Calculated properties

Ba3AuAg3 (C2/m); hybrid DFT (HSE06); density of states N(E) averaged over approximately EF ± 0.4 eV: 0.519 states/eV per atom
Al4N3P (No. 36), point defect C_N (site 1 of 2), site fraction 1/18; r²SCAN+D4; cell spin magnetic moment: 1 Bohr magnetons; largest local magnetic moment (spin contribution): 0.361 Bohr magnetons